Computed values

With r2SCAN+rVV10, we obtain for In2AlSnSe6 (C2/c) a distance between the nearest aluminum and selenium atoms of 2.41 Å, a distance between the nearest indium and selenium atoms of 2.60 Å and a distance between the nearest tin and selenium atoms of 2.84 Å.